Cs1 Os12 Sb2 Si10 [#123] by r²SCAN -> calculated band gap 0.00 eV
O4 Pd1 Sr3 [#10] by evGW0 -> calculated band gap 2.06 eV
H2 O1 Zn2 [#119] by QSGW -> calculated band gap 5.56 eV
Cu18 Ga8 In9 Ir1 O36 [#164] by r²SCANh -> calculated band gap 1.61 eV